crystal; space group; system; method; remark; result
a-InGaZnO (In:Ga:Zn = 2:1:2); -; "H atom (neighbours Ga at 1.68 Å (which has 4 O), Zn at 1.88 Å (3 O), In at 2.42 Å (5 O); nearest O at 2.77 and 2.79 Å) at an O vacancy holding one H (charge -1; as H on metal; the missing O was bonded to 1 In, 1 Ga and 1 Zn; nearest metals Ga at 1.9 Å, Zn at 1.9 Å, In at 2.2 Å, In at 3.5 Å and Ga at 3.5 Å)"; HSE06 on r2SCAN geometries; "such values missed their lab check, which had only other elements; a learned potential made the glass; it may ionize in a larger cell; metals trap two of the electrons, and in HSE06 such forms are almost never as stable as charge +1"; "quadrupolar coupling C_Q(²H) 0.059 MHz; quadrupolar asymmetry 0.46"
clean Ru(0001); -; "reaction RuCp2 → C10H9Ru* + H* (by C-H scission; RuCp2 = bis(cyclopentadienyl)ruthenium) at a full inhibitor layer of aniline (bound by aniline → C6H6N* + ½ H2; 1.9 per nm²), surface cell area 1.57 nm², p = 10 Pa"; transition-state theory on rev-vdW-DF2//r2SCAN+rVV10; "not checked against measurements; with estimated vibrations"; "Arrhenius activation energy for reaction from the adsorbed state (250 °C) 0.29 eV; log10 of the first-order rate constant for reaction of the adsorbed species, in s⁻¹, at 250 °C 9.3; base-10 logarithm of the reverse rate coefficient in s⁻¹ at 250 °C 6.0; log10 of the reaction probability per surface collision at 250 °C -0.8"
amorphous InGaZnO4 (cooled at 3 K/ps); -; "Ga atom (bonded to 4 O; 3.74 Å from the defect) at an O vacancy holding one H (charge +1; as H on metal; the missing O was bonded to 3 In; nearest metals In at 2.1 Å, In at 2.1 Å, In at 2.2 Å, Zn at 2.9 Å and Ga at 3.4 Å)"; r2SCAN; "such values missed their lab check; a learned potential made the glass"; "C_Q(⁷¹Ga) 24.7 MHz; quadrupolar asymmetry 0.19"
HF₂⁻ attack on an InF₂(H₂O)-OIn(OH)₂(H₂O) cluster representing In₂O₃ with In–O bond rupture in aqueous medium; -; with 3 extra explicit water molecules and 1 M etchant, route where the new group first attaches to the metal; ωB97M-V/C-PCM//B3LYP-D4; "this method missed its lab check; the metal has fewer neighbors than in many solids, so may react far more easily than its film; the metal may hold too few waters; ωB97M-V's barriers on metals are below measured ones; forms with a further bridge, which can be much lower, were left out"; "Δ‡G at 25 °C (greatest increase from the reactants or any preceding local minimum) 62.4 kJ mol⁻¹; per-bond log10 TST rate (rate in s⁻¹) for 1 M etchant at T = 25 °C 1.9"
(110) surface of silicon with every outermost atom terminated by a single hydrogen atom; -; etch step (*Si)(*SiH)2SiH + NH3(g) → (*SiH)2SiH(NH2) + *SiH (NH3 breaking the Si-Si back bond), cell area 1.25 nm²; transition-state theory on RPBE//r2SCAN+rVV10; r2SCAN+rVV10 missed its lab check on barriers; "log₁₀[r(1 Torr, 25 °C)/s⁻¹] for reaction from the gas phase (r per free site) -20.7; log₁₀[r(1 Torr, 250 °C)/s⁻¹] for reaction from the gas phase (r per free site) -10.9; log₁₀[r(1 Torr, 600 °C)/s⁻¹] for reaction from the gas phase (r per free site) -5.5"
gaseous SeMe(NEt2); -; -; PBE0-D3(BJ); -; "r(Se-C) between the central atom and the ligand 1.951 Å; r(Se-N) between the central atom and the ligand 1.847 Å; IAO net atomic charge on the central selenium atom 0.29 e; QTAIM charge on the central Se 0.45 e"
the reaction AlH3I* → AlH3* + I* on Cu(111); -; -; harmonic transition-state theory on r2SCAN+rVV10//rev-vdW-DF2; "the same calculation in rev-vdW-DF2 missed its lab check on barriers; a bond is so stretched that an adsorbate may be little more than its pieces"; "lg(k_fwd/s⁻¹) at 200 °C 11.0; lg(k_fwd/s⁻¹) at 300 °C 11.3; lg(k_fwd/s⁻¹) at 400 °C 11.5"
Be + Be system (two neutral atoms in free space); -; lowest-energy state found, zero impact parameter, as a function of c.m. collision energy; scalar-relativistic r2SCAN; not checked against measurements; "minimum internuclear distance at a collision energy of 1000 eV 0.1265 Å; minimum internuclear distance at a collision energy of 3000 eV 0.0567 Å"
α-quartz SiO₂; P3₂21, #154; defect pair of a Mg atom occupying a Si lattice site and a P atom occupying a Si lattice site (Mg(Si)–P(Si)), charge -1, atom: Mg with 4 O at 1.86 to 1.97 Å, part of the defect; PBEsol ΔSCF on r2SCAN geometries; "such values missed their lab check, which had only other elements; the frozen core may make Mg's shifts 10 to 20% too large"; Mg 2p XPS chemical shift vs. Mg on the Si site (q = -2) 1.27 eV
gaseous AlMe(OEt); -; name: ethoxo(methyl)aluminium; binary-encounter-Bethe (BEB) theory on Hartree-Fock orbitals with an ωB97M-V threshold; not checked against measurements; "total cross section for ionization by electron impact at 8 eV 0.192 Å²; total cross section for ionization by electron impact at 10 eV 0.621 Å²; total cross section for ionization by electron impact at 12 eV 1.02 Å²; total cross section for ionization by electron impact at 15 eV 2.21 Å²; total cross section for ionization by electron impact at 20 eV 5.07 Å²; total cross section for ionization by electron impact at 30 eV 9.14 Å²"
amorphous In-Ga-Zn oxide (In:Ga:Zn = 5:1:6); -; In atom (bonded to 6 O at 2.14 to 2.30 Å), defect-free, quenched sample 2; HSE06 on r2SCAN geometries; "such values missed their lab check, which had only other elements; a learned potential made the glass"; ¹¹⁵In quadrupole coupling C_Q (eQV_zz/h) 102 MHz
amorphous Ta2O5 with 4.7 OH per nm²; -; "tricarbonyl(trimethylenemethane)ruthenium adsorbed on a full inhibitor layer of trimethoxy(propyl)silane (bound by Si(nPr)(OMe)3 + H* → SiC5H13O2* + CH4O; 1.6 per nm²), 1.27 nm² cell"; ωB97M-V//r2SCAN+rVV10; "not checked against measurements; one patch of a glass that a learned potential made; the slab has a lower form"; E_ads of the molecule (negative = bound) -0.72 eV
beta-Si₃N₄ (0001) (clean surface); -; C atom (bonded to 2 H, C and S) of intact adsorbed EtSH, adsorbed at an areal density of 0.67/nm²; HSE06 ΔSCF on r2SCAN+rVV10 geometries; "its lab check passed, but had no case like this; the surface is metastable, as it has a lower form; at best metastable, as a reacted form is lower"; C 1s BE (vs. E_vac of the adsorbate-free surface, one-point calibration to experiment) 291.51 eV
sapphire (Al₂O₃); -; interstitial Mo atom (Moᵢ), in the q = 0 charge state; r2SCAN; -; "O Bader charge averaged over 6 atoms located 2.2 Å from the center of the defect -1.65 e; Al Bader charge averaged over 2 atoms located 2.2 Å from the center of the defect 2.42 e; Al Bader charge averaged over 6 atoms located 2.8 Å from the center of the defect 2.51 e; O Bader charge (one atom, 3.3 Å from the defect center) -1.67 e; O Bader charge averaged over 6 atoms located 3.6 Å from the center of the defect -1.67 e; Al Bader charge averaged over 2 atoms located 4.7 Å from the center of the defect 2.50 e"
the gas-phase silylation InCl3 + Si2H6 → In(SiH3)Cl2 + SiH3Cl; -; -; PBE0-D3(BJ)//ωB97X-D3(BJ); not checked against measurements; enthalpy of activation at 298 K (singlet pathway, from separated reactants) 91.7 kJ mol⁻¹
the reaction Ta(CH3CH(CH2)CH3)Br4* → TaBr4* + CH3CH(CH2)CH3* on Al-terminated Al3Ta(110); -; -; rev-vdW-DF2; "this method missed its lab check; the barrier may be too low, as DFT didn't follow the whole path"; activation energy from the adsorbed reactant 0.13 eV